| crystal | case | theory | remark | gas-phase electronic part of the Gibbs energy barrier at 25 °C [kJ/mol] | continuum solvation part of the Gibbs energy barrier at 25 °C [kJ/mol] | zero-point part of the Gibbs energy barrier at 25 °C [kJ/mol] | thermal enthalpy part of the Gibbs energy barrier at 25 °C [kJ/mol] | entropic (-TΔS) part of the Gibbs energy barrier at 25 °C [kJ/mol] |
|---|---|---|---|---|---|---|---|---|
| aqueous oxidation of the Si-H bond of Si(OSiH3)3-H (a cluster model of silicon's native oxide) by H2O2 with HF | 3 extra waters included explicitly, relative to the preassociated etchant at 1 M, multistep oxidation path | ωB97M-V/SMD//B3LYP-D4 | this method missed its lab check | 55.1 | 17.3 | -3.0 | -3.4 | 63.6 |